Calculated properties

compound, symmetry, method, remark, result
ordered ZnSe0.5S0.5, P3m1, r2SCAN, signs depend on the cell's orientation, second-harmonic generation coefficient d33 -17.2 pm/V; second-harmonic generation coefficient d31 6.11 pm/V; second-harmonic generation coefficient d22 -1.50 pm/V
Hf2TiNi4Sb4, I-42m, r2SCAN, signs depend on the cell's orientation, second-harmonic generation coefficient d14 -112 pm/V